{"compound": "GaMnNi2", "space_group": "Fm-3m, No. 225", "system": "+3% biaxial strain in the (111) plane", "method": "MACE-MPA-0 (machine-learned potential)", "volume [Å³/atom]": 13}
{"compound": "SnSi2O6", "space_group": "C2, No. 5", "method": "rigid-ion Morse (force field)", "volume [Å³/atom]": 15}